Task: estimate the DFT (LDA) result for LiNi3 (Pm-3m, cubic).
Answer: density of states within about 0.4 eV of the Fermi level 1.239 states/eV per atom and largest spin moment on one atom 0.000 μB

Q: What does hybrid DFT (HSE06) give for Sc4RhIn (P4/mmm, tetragonal) (remark: without LO-TO splitting)?
A: The top optical phonon is 284 cm-1.

Task: estimate the PBEsol+D3 result for InAl4P5 (R3m, rhombohedral) (P = 4.5 GPa).
Answer: volume 20.3 Å³/atom

Q: What does vdW-DF2 give for In2SrF4 (I4/mmm)?
A: The theoretical band gap is 2.88 eV.

Task: estimate the N12-SX result for VAl (Cmmm, orthorhombic).
Answer: density of states within about 0.2 eV of the Fermi level 0.345 states/eV per atom and mean Fermi velocity 5.424 10⁵ m/s

Task: estimate the DFT (PBEsol) result for BaPdTe (F-43m, cubic).
Answer: volume 29.1 Å³/atom

Q: What does DFT (PBEsol) give for Sr6Ag3AlSn2 (C2) (+2% uniaxial strain along [001], other dimensions held)?
A: The density of states within about 0.4 eV of the Fermi level is 0.704 states/eV per atom, the energy relative to the unstrained cell is 2.357 meV/atom and the uniaxial stress, positive in tension is 1.134 GPa.

Q: What does HSE03 give for Hf2MoIn (Cmmm, orthorhombic)?
A: The volume is 20.1 Å³/atom.

Task: estimate the PET-OMAD-S (machine-learned potential) result for GaBN2 (Cm, monoclinic).
Answer: longitudinal speed of sound in a polycrystal 9.352 km/s, transverse speed of sound in a polycrystal 5.505 km/s and elastic Debye temperature 892.5 K

Q: What does DFT (LDA) give for BeZnSTe (R3m) (+0.8% uniaxial strain along [0001])?
A: The energy relative to the unstrained cell is 0.500 meV/atom and the uniaxial stress, positive in tension is 1.034 GPa.

Task: estimate the DFT (PBEsol) result for P2Te5 (Fdd2, orthorhombic).
Answer: volume 36.1 Å³/atom

Q: What does DFT (PBEsol) give for Sn2Si3C3 (Pm, monoclinic) (+0.5% (100) biaxial strain) (remark: without LO-TO splitting)?
A: The top optical phonon is 1021 cm-1.

Q: What does DFT (r2SCAN) give for Au2InAlS2Se2 (C2, monoclinic) (-3% (010) biaxial strain)?
A: The energy relative to the unstrained cell is 10.15 meV/atom and the mean in-plane stress, positive in tension is -2.289 GPa.

Q: What does TASK give for Ca2Co2BSi (Immm, orthorhombic) (-3% (100) biaxial strain)?
A: The density of states within about 0.2 eV of the Fermi level is 0.403 states/eV per atom.

Task: estimate the PBEsol+DMFT result for MnRuNiAl (F-43m, cubic).
Answer: largest lasting moment of a d shell in the paramagnet 3.394 μB and largest instantaneous moment of a d shell 3.595 μB

Q: What does DFT (r2SCAN) give for LaSb2O4I (P4/mmm, tetragonal)?
A: The density is 6.472 g/cm³, the mean distance to the nearest neighbour is 2.401 Å, the lattice constant a is 3.905 Å, the lattice constant c is 9.648 Å and the mean distance from the Sb site to its 4 nearest neighbours is 2.188 Å.

Task: estimate the MACE-MPA-0 (machine-learned potential) result for EuMg2Au (Cmcm, orthorhombic) (remark: without LO-TO splitting).
Answer: top optical phonon 223 cm-1

Task: estimate the DFT (PBEsol) result for Sc3GaAlN5 (R3m).
Answer: theoretical band gap 2.41 eV

Task: estimate the DFT (r2SCAN) result for La2Cr4SiGe3C2 (I4mm, tetragonal) (remark: doubtful: the cell and its end members may not have kept one structure).
Answer: energy of mixing from LaCr2Si2C and LaCr2Ge2C in the P4/mmm structure -13.49 meV/atom

Task: estimate the DFT (r2SCAN) result for NbNi2Si2 (I4/mmm, tetragonal).
Answer: energy of formation -0.60 eV/atom

Task: estimate the DFT (PBEsol) result for W7Ru (C2/m, monoclinic).
Answer: phonon-limited resistivity at 300 K 25.6 μΩ cm

Q: What does DFT (r2SCAN) give for Nb11Os (Immm) (at 6 GPa)?
A: The theoretical band gap is 0.00 eV.

Task: estimate the r2SCAN+D4 result for MgLa4Al (P4/mmm, tetragonal) (remark: doubtful).
Answer: density of states within about 0.2 eV of the Fermi level 1.209 states/eV per atom

Task: estimate the r2SCANh result for Cd3HgS2Se2 (R3m, rhombohedral) (+3% (10-10) biaxial strain).
Answer: theoretical smallest direct gap 0.938 eV, energy relative to the unstrained cell 11.36 meV/atom and mean in-plane stress, positive in tension 2.244 GPa

Q: What does PET-MAD-S 1.6 (machine-learned potential) give for Mg7HgO8 (Pmmm, orthorhombic)?
A: The volume is 10.1 Å³/atom.

Task: estimate the rVV10 result for Hf2PtS6 (P-3m1, trigonal) (+2% axial strain along [11-20] at fixed cross-section).
Answer: lowest optical phonon at the zone centre (negative if imaginary) 20.26 cm⁻¹

Q: What does HISS give for Na2LiMoF6 (Fm-3m, cubic) (remark: doubtful)?
A: The hole mass (harmonic mean over directions) is 5.104 m_e.

Task: estimate the rigid-ion Morse (force field) result for SrMg2Ti2O7 (Imm2, orthorhombic) (P = 12 GPa) (remark: doubtful).
Answer: volume 10.5 Å³/atom

Task: estimate the optPBE-vdW result for Pt3Si (I4/mcm).
Answer: energy of formation -0.43 eV/atom
In the lab, Pt3Si (phase not stated) shows a formation enthalpy of -211 kJ/mol (298 K).

Q: What does DFT (LDA) give for W2MnRu (Fm-3m, cubic)?
A: The energy of formation is 0.29 eV/atom.

Task: estimate the optPBE-vdW result for MoRu3Al2 (P4/mmm).
Answer: density of states within about 0.4 eV of the Fermi level 0.684 states/eV per atom

Task: estimate the DD-r2SCANH result for Be2Zn2SeTe3 (Cm, monoclinic).
Answer: theoretical smallest direct gap 2.782 eV